First-principles data

Crystal & Space group & Method & Net magnetic moment [μB per atom] \\
\hline
AgHgVO4 & Imma & r²SCAN & 0.00 \\
Ti5B6 & Cmmm & GGA-PBEsol & 0.00 \\